DFT results

CrTeBr (C2/m)
functional: TPSSh
calculated bandgap: 0.91 eV

Cd6TeS5 (P31m)
functional: Stillinger-Weber (force field)
VRH shear modulus G: 36.52 GPa
VRH-averaged elastic modulus E: 90.44 GPa
elastic stiffness coefficient c11: 108.3 GPa
elastic stiffness coefficient c12: 34.58 GPa
elastic stiffness coefficient c13: 30.03 GPa
elastic stiffness coefficient c33: 112.2 GPa

MgCd6S7 (R3m), biaxially strained by +1.5% in the (0001) plane
functional: DFT-r2SCAN
electron band mass: 0.17 m0

Fr2KAlCl6 (Fm-3m)
functional: AK13
long-wavelength refractive index n_∞ averaged over polarisation directions: 1.528
optical birefringence (extraordinary minus ordinary): 0.000

C2HCl5 (Pnma)
functional: rev-vdW-DF2
calculated smallest valence-to-conduction band gap at the same k-point: 4.675 eV

NbMo2S4 (C2/m)
functional: DFT (LDA)
remark: doubtful: it includes the strain energy of another functional's geometry
enthalpy of formation: -1.01 eV per atom

ScIn3AlN5 (Imm2), +3% biaxial strain in the (001) plane, other dimensions held
functional: DSH
calculated smallest valence-to-conduction band gap at the same k-point: 1.585 eV

Nb4Co3Ni3Cu2 (Pm), biaxially strained by +1.6% in the (001) plane
functional: TASK
density of states N(E) averaged over approximately E_F ± 0.4 eV: 1.183 states/eV per atom

CdSnP2 chalcopyrite, biaxially strained by +1.5% in the (001) plane
functional: DFT-HSE06
lattice parameter a: 6.021 Å
unit-cell parameter c: 11.38 Å
ρ: 4.716 g/cc
average nearest-neighbor distance: 2.542 Å
distance from cadmium to the closest atom in its first coordination shell: 2.600 Å
maximum first-shell Cd–neighbour separation r_max: 2.600 Å
observed: unstrained CdSnP2 (I-42d): a = 5.9 Å; unstrained CdSnP2 (chalcopyrite, I-42d): density 4.85 g/cm³ (298 K, X-ray)

Fe (Fm-3m)
functional: r²SCAN-L
remark: doubtful: the cell isn't fully relaxed
net spin moment: 2.46 Bohr magnetons per atom
observed: Fe (Im-3m): saturation moment per atom 2.22 μB (from saturation magnetisation)

UCo5Si3 (P4/mmm), biaxially strained by +0.75% in the (001) plane
functional: DFT-PBEsol
remark: doubtful
unit-cell parameter c: 7.424 Å

CaPt4Ag (F-43m)
functional: DFT-HSE06
volume per atom: 17.8 Å^3/atom